formula, space group, system, theory, remark, result
a Si dangling bond (backed by three Si) near the interface of Al2O3 on Si(001), -, "0.9 Å into the Si from interface 1, the upper (001) face of Si against Al2O3", r2SCAN, one site in one model; the same calculation in HSE06 failed its lab check, effective correlation energy U_eff at charge state 0 0.58 eV
w-Al0.83Sc0.17N:Gd with Gd at 8.33% of cation sites, -, "zero stress, single Al36Sc8Gd4N48 SQS, monodomain state", LDA, not checked against measurements, "33 component of the piezoelectric stress tensor e 2.31 C/m²; 31 component of the piezoelectric stress tensor e -0.76 C/m²; 15 component of the piezoelectric stress tensor e -0.35 C/m²; piezoelectric stress constant e31,f of a clamped thin film -2.03 C/m²"
gaseous (CH2SiCl2)2, -, "name: 1,1,3,3-tetrachloro-1,3-disilacyclobutane", binary-encounter-Bethe (BEB) theory on Hartree-Fock orbitals with an ωB97M-V threshold, -, maximum of the total ionization cross section σ_ion(E) for electron collisions 21.6 Å²
Cl_O defect in a-Ga-Zn-O (Ga/Zn = 1/1), -, "at an O site with original bond lengths of 1.83 and 1.88 Å (Ga–O) and 1.99 Å (Zn–O), E_F at the CBM, relative to ½Cl2 and ½O2", r2SCAN, a learned potential made the glass; not checked against measurements; one site in one model; includes a lasting rearrangement of the glass, energy required to form the defect in charge state +1 2.22 eV
W(110) with 0.9 F per nm² on its terrace, -, "etch step *WF4 + *F → WF5(g) (the W is an adatom, and takes F from the terrace), 1.13 nm² cell", rev-vdW-DF2//r2SCAN+rVV10, not checked against measurements, surface reaction energy before product desorption 0.65 eV; ΔE_rxn with the product adsorbed in its lowest-energy form found 0.57 eV
Al_Ni at the Σ5(210)[001] STGB in NiAl (CsCl structure), -, areal solute density 5.45 atoms/nm², r2SCAN + Landauer transport, this method missed its lab check on pure metals' clean boundaries; the solute changed the boundary's structure; may not be converged, solute contribution to the specific grain boundary resistance 0.267 fΩ m²; specific resistance 1.08 fΩ m²; average reflection probability R 52.4 %; areal Landauer conductance 0.4835 ×10¹⁵ S/m²
gaseous PHF2, -, name: difluorophosphine, ωB97M-V//ωB97X-D3(BJ), -, P(3p) character of the hole left by vertical ionisation 45 %; F(2p) character of the hole left by vertical ionisation 21 %; P(3s) character of the hole left by vertical ionisation 18 %; H(1s) character of the hole left by vertical ionisation 12 %; rms radius of the orbital vacated by ionization without geometry relaxation 1.4 Å
SiClF3* → SiClF2* + F* step on ruthenium/silicon-terminated CsCl-type RuSi(110), -, -, harmonic transition-state theory on RPBE//rev-vdW-DF2, the saddle is mainly another motion than the bond's breaking, "300 °C reverse rate constant per site at unit coverages, log10(k/s⁻¹) -1.2; log10 of the reaction probability per incident gas molecule at 300 °C -17.3"
GaN (gallium mononitride), -, "As substituting for N, N_defect = 1E+20 cm-3, zero defect charge", HSE06 (partly with r2SCAN force constants) + T-matrix and Boltzmann transport, the same calculation in r2SCAN missed its lab check, average phonon-defect scattering rate at 1 THz due to the mass difference only 0.034 ns⁻¹; average phonon-defect scattering rate at 1.5 THz due to the mass difference only 0.18 ns⁻¹; average phonon-defect scattering rate at 2 THz due to the mass difference only 0.62 ns⁻¹; average phonon-defect scattering rate at 3 THz due to the mass difference only 4.3 ns⁻¹; average phonon-defect scattering rate at 4 THz due to the mass difference only 22 ns⁻¹; average phonon-defect scattering rate at 6 THz due to the mass difference only 12 ns⁻¹
4H-SiC, P63mc, "Zr on Si's site, on the 2a site with 4 C neighbours at a mean 1.88 Å, in the growth that favours it most, with chemical potentials relative to the elements of -2.01 eV for Zr and -0.59 eV for Si", r2SCAN with HSE06 band edges, not checked against measurements, energy of formation for net charge 0 with the electron chemical potential at the VBM 3.27 eV; formation energy ΔE_f with the Fermi level at the center of the bandgap 3.27 eV
reaction SiI* → I* + Si* on Si-terminated C49-TiSi2(021) (axes a < c < b), -, -, harmonic transition-state theory on RPBE//rev-vdW-DF2, "the barrier may be too low, as DFT didn't follow the whole path", "log10(k_f/s⁻¹) at 200 °C 7.3; log10(k_f/s⁻¹) at 300 °C 8.2; log10(k_f/s⁻¹) at 400 °C 8.8; 300 °C reverse rate constant per site at unit coverages, log10(k/s⁻¹) 7.7"
gas-phase reaction CH3CH2SH + Si(OH)(OSiH3)3 → H2O + Si(OSiH3)3(SCH2CH3), -, second reactant: a molecular model of a lone silanol; surface modeled: silica, ωB97X-D3(BJ), -, newly formed H–O bond distance in product 1 0.96 Å; MBO of the newly formed H–O bond in product 1 1.00; new Si–S bond length in the second product 2.11 Å; MBO of the newly formed Si–S bond in product 2 1.16; q_Hirshfeld(Si) at the reaction site in the second product 0.52 e
an antiparallel bilayer of GaS in AbbA BaaB stacking, -, "sites lettered from the bottom, anions in capitals", rev-vdW-DF2, not checked against measurements; sensitive to the choice of valence shells, interlayer distance between facing atomic planes 3.153 Å
the gas-phase reaction Al(CH3)F2 → AlF2 + CH3, -, -, a collision-limit estimate on CCSD(T)//PBE0-D3(BJ) with Lindemann falloff, not checked against measurements, decadic logarithm of the maximum rate coefficient in s⁻¹ at 300 °C in 100 Pa of N2 -14.9
electron ionization of gaseous V(SiH3)Cl3 with neutral loss of VCl3 to leave SiH3⁺ and 2 free electrons, -, -, PBE0-D3(BJ)//ωB97X-D3(BJ), not checked against measurements, thermodynamic threshold energy at 0 K 9.56 eV
[FeF3(H2O)3]⁻ in aqueous solution, -, "oct., mult. = 5", ωB97M-V/SMD//B3LYP-D4 with 12 explicit outer waters, -, sum of IAO charges on the outer-shell water molecules -0.23 e